With r2SCAN, we obtain for NaPdCu2ZnBi (Cm) a volumetric mass density of 8.83 g cm⁻³, an energy relative to the most stable decomposition products of 172 meV per atom, an atomization energy per atom of 2.94 eV per atom and a DOS at EF of 0.181 per eV per atom.
With r2SCAN, we obtain for ZnAl2Zr6N9 (R3m) a heat of formation of -1.67 eV per atom.
With r²SCAN+rVV10, we obtain for the (100) surface plane of Y3BiMgSe3 (No. 221) a surface formation energy of 0.50 J/m2.
With r²SCAN+U, we obtain for briartite (Cu2FeGeS4) a calculated direct band gap of 1.38 eV.
With r²SCAN+U, we obtain for Tl4TiSnO6 (No. 11) (temperature: 300) a maximum directional κL at 300 K from the r2SCAN+U phonon Boltzmann transport equation of 1.33 W m-1 K-1, a directionally averaged isotopically pure lattice thermal conductivity κ_lat at 300 K from the Boltzmann transport equation with r²SCAN+U of 0.90 W m-1 K-1, a Γ_4ph/Γ_total of heat-carrying phonons at 300 K (r2SCAN+U, BTE) of 17.6 %, a mean free path at which the normalized cumulative κph reaches 0.5 at 300 K in r²SCAN+U BTE calculations of 4.9 nm, a lattice thermal conductivity along the a axis at 300 K from the Boltzmann transport equation with r2SCAN+U of 0.62 W m-1 K-1 and a b-axis lattice thermal conductivity κl at T = 300 K from Boltzmann transport theory at the r²SCAN+U level of 1.33 W m-1 K-1.
Calculations on RbK3PbGe3 (No. 218) with r2SCAN yield a calculated bandgap of 1.29 eV.
Calculations on Cu3GeO4 (No. 15) (temperature: 300) with Boltzmann equation in PET-OMat, on a structure that the potential relaxed and DFT didn't yield a directionally averaged lattice contribution to the thermal conductivity at 300 K (MLFF + BTE) of 1.72 W m-1 K-1, a largest principal value of the lattice thermal conductivity tensor at 300 K (machine learning interatomic potential, phonon BTE) of 2.34 W m-1 K-1, a lowest principal lattice thermal conductivity (LTC) at 300 K from a phonon BTE calculation with a machine learning potential (MLP) of 1.23 W m-1 K-1, a lattice thermal conductivity anisotropy ratio κ_max/κ_min at 300 K (BTE, machine-learned potential) of 1.89, a directionally averaged lattice thermal conductivity κL of the isotopically pure crystal at 300 K from the phonon BTE with an ML potential of 1.72 W m-1 K-1 and a mean relative phonon linewidth at 300 K (BTE, machine-learning potential) of 5.35 %.
Calculations on NaAg3Ti2S6 (No. 157) with r²SCAN+rVV10 yield a net spin moment of 0.00 μB per atom.
Calculations on Zn7Al2O14H14Br6F4 (No. 2) with r²SCAN+rVV10 yield a K0 of 38 GPa.
Calculations on the (211) surface plane of Dy2IrAg (No. 225) with r2SCAN yield a surface formation energy of 1.28 J/m2.
With r2SCAN, we obtain for the (10-13) surface plane of Sc3Ni2AuSnSb2 (No. 156) (no spin) (remark: may be polar) a surface formation energy of 1.44 J/m2.
Calculations on Ti3MnNi12H4 (No. 123) with r2SCAN (remark: the magnetic order is undecided) yield a largest local moment of 3.11 μ_B, a saturation magnetic polarisation Js of 0.32 T, a Fermi-level spin polarization magnitude of 44 % and a magnetic energy difference ΔE = E_other − EFM (lowest-energy other order) of 4 meV per magnetic atom.